the gas-phase protolysis SiHCl2NH2 + NH3 → SiCl2(NH2)2 + H2 was studied in ωB97X-D3(BJ), where its Δ_rS(298 K, 1 bar) equals -42.6 J/(mol K) and its ΣZPE(products) − ΣZPE(reactants) equals -15.4 kJ mol⁻¹.
Within r2SCAN on HSE06 geometries, Re replacing Al in alpha-aluminum(III) oxide (charge +2, spin 1, about C1 symmetry, nucleus: O with 1 Re at 1.90 Å and 3 Al at 1.90 to 2.11 Å, 1.9 Å from the atom with the most spin) (remark: in a test radical the isotropic part was over 25% off the all-electron value) is found to have an isotropic hyperfine parameter a for ¹⁷O of -5.23 MHz and a ¹⁷O anisotropic HFCC A_aniso (A∥ = A_iso + 2A_aniso) of -6.16 MHz.
Within DD-r2SCAN, a W–H defect pair (W(Hf)–H(i)) in hafnium zirconate (HfZrO4) (Pc) (spin-polarized, total moment 2 μB at charge state -1 and 1 μB at charge state -2, not the lowest-energy structure but a metastable one at charge state -2) is found to have a mass-weighted structural difference ΔQ = (Σ m_i ΔR_i²)^½ between charge states -1 and -2 of 5.04 amu^½ Å and a ΔR_max between charge states -1 and -2 of 0.25 Å.
Within r2SCAN on HSE06 geometries, a B–F defect pair (B(Ga)–F(i)) in wurtzite gallium mononitride (P6_3mc) (charge 0, spin 1/2, about Cs symmetry, nucleus: B with 1 F at 1.38 Å and 3 N at 1.62 to 1.63 Å, part of the defect, 3.38 Å from the atom with the most spin) is found to have a ¹¹B quadrupolar coupling constant C_Q of 0.74 MHz and a N↑ − N↓ in the atom's Voronoi cell of 0.012 electrons.
Within r2SCAN+rVV10 on rev-vdW-DF2 geometries, an ordered monolayer of the phosphonic acid C12H24F3O3P (R-PO(OH)2 → RPO3H* + ½ H2, R = 12,12,12-trifluorododecyl) on bare Pt(111) surface (1-molecule cell, 5 molecules/nm²) (remark: not checked against measurements) is found to have a substrate workfunction (WF) before SAM deposition of 5.84 eV.
Dissolved Rh in hafnium metal (Hf) (P6_3/mmc) was studied in DFT (r2SCAN) (remark: this method missed its lab check on differences between solutes), where its equilibrium vacancy-mechanism diffusion activation energy Q, measured from its lowest-energy site equals 3.18 eV.
Within r2SCAN+rVV10, an Ag interstitial defect in Al4Sb3As (P-43m) (alloy with ordered site occupancies) is found to have a net atomic charge of Ag from Bader analysis, defect charge state +1 of -0.04 e.
An O atom (bonded to 1 In, 1 Ga and 1 Zn; 2.95 Å from the defect) at an O vacancy with one H 3.6 Å away (charge -1; as H on metal; the missing O was bonded to 4 Zn; the metals nearest to the vacant site are Zn at 1.6 Å, In at 1.6 Å, Zn at 1.9 Å, Zn at 3.3 Å and Zn at 3.5 Å) in amorphous multicomponent oxide with In, Ga and Zn cations in a mole ratio of 1:3:6 was studied in HSE06 on r2SCAN geometries (remark: such values missed their lab check; a learned potential made the glass; metals trap two of the electrons, and in HSE06 such forms are almost never as stable as charge +1), where its ¹⁷O quadrupolar coupling constant C_Q equals 5.63 MHz.
Within RPBE on rescaled r2SCAN geometries, the C-C pair (interstitial C) in cobalt metal (Co) (Fm-3m) (108 atoms in the defect-free supercell) (remark: not checked against measurements) is found to have a binding energy of the lowest-energy configuration found (positive = attractive) of -0.026 eV.
Cu replacing Ti in rutile titanium(IV) oxide (P4_2/mnm) (total spin moment of 1 μB in the -2 charge state and 0 μB in the -3 charge state) was studied in HISS (remark: depends on the cell's size), where its mass-weighted structural difference ΔQ = (Σ m_i ΔR_i²)^½ between charge states -2 and -3 equals 1.87 amu^½ Å and its ΔR_max between charge states -2 and -3 equals 0.19 Å.
Within DD-r2SCAN, a N–H defect pair (N(Se)–H(i)) in zinc blende ZnSe (F-43m) (ground-state structure at each charge state q) (remark: not checked against measurements) is found to have a relaxation volume ΔV_rel of the 0 charge state of -11.4 Å³, a strain derivative of the formation energy in charge state 0 under tensile biaxial strain in the (001) plane of 39 meV/%, a rate of change of the formation energy with uniaxial-stress tensile strain along [110], q = 0, lowest value over orientations of 1 meV/% and a maximum ∂E_form/∂ε over orientations, uniaxial tension along [110] with lateral relaxation, charge state 0 of 39 meV/%.
An O atom (bonded to 3 In and 1 Ga; 2.77 Å from the defect) at an O vacancy (charge 0; the missing O was bonded to 3 In and 1 Zn; nearest metals In at 1.8 Å, Zn at 2.1 Å, In at 2.3 Å, In at 2.3 Å and Ga at 3.3 Å) in amorphous multicomponent oxide with In, Ga and Zn cations in a mole ratio of 2:1:1 was studied in HSE06 on r2SCAN geometries (remark: such values missed their lab check; a learned potential made the glass), where its ¹⁷O quadrupolar coupling constant C_Q equals -3.11 MHz.
A C–La defect pair (C(O)–La(Hf)) in m-hafnium(IV) oxide (charge +3, on the O site with 3 Hf at 2.04 to 2.14 Å, atom: Hf with 6 O at 2.07 to 2.22 Å and 1 C at 2.38 Å, 2.2 Å from the defect) was studied in HSE06 ΔSCF on r2SCAN geometries (remark: such values missed their lab check, which had only other elements; the frozen core may make Hf's shifts 10 to 20% too large), where its Hf 4f core-level shift relative to the perfect crystal equals 0.56 eV.
the gas-phase reaction Mo(CO)5 + SiH(OSiH3)3 → MoH(Si(OSiH3)3)(CO)5 (second reactant: a molecular model of a hydride; surface modeled: silica) was studied in transition-state theory with Eckart tunneling on r2SCAN-D4//ωB97X-D3(BJ) (remark: not checked against measurements; in ωB97M-V at 300 °C it's limited by collisions, so only an upper bound; a lower saddle may exist; part of the path wasn't followed, so the barrier may be higher; overstated, as the saddle lies below the reactants), where its common logarithm of the high-pressure limiting rate coefficient in cm³ molecule⁻¹ s⁻¹ at 100 °C equals -9.7, its common logarithm of the high-pressure limiting rate coefficient in cm³ molecule⁻¹ s⁻¹ at 200 °C equals -9.6, its common logarithm of the high-pressure limiting rate coefficient in cm³ molecule⁻¹ s⁻¹ at 300 °C equals -9.8 and its common logarithm of the high-pressure limiting rate coefficient in cm³ molecule⁻¹ s⁻¹ at 400 °C equals -10.3.
the Σ3 (110) twist grain boundary in bcc Mo (pulled along its normal at 0 K with the lateral lattice held, 39-site bicrystal 2.7 Å across at its narrowest with boundaries 15 Å apart, 450 eV cutoff) was studied in RPBE (remark: not checked against measurements; usually a few % past an instability), where its ideal tensile strength (ITS, max. normal stress) equals 36.9 GPa.
boron monoarsenide (BAs) (F-43m) (tensile axis [100], superimposed isotropic tension held at 2 GPa, remaining stresses relaxed, with the hydrostatically expanded crystal as the stress and strain reference) was studied in DFT (r2SCAN), where its tensile stress (true) at 15% extension equals 34.5 GPa, its tensile stress (true) at 17.5% extension equals 38.8 GPa, its tensile stress (true) at 20% extension equals 42.4 GPa, its tensile stress (true) at 22.5% extension equals 45.2 GPa, its tensile stress (true) at 25% extension equals 47.2 GPa and its tensile stress (true) at 27.5% extension equals 48.5 GPa.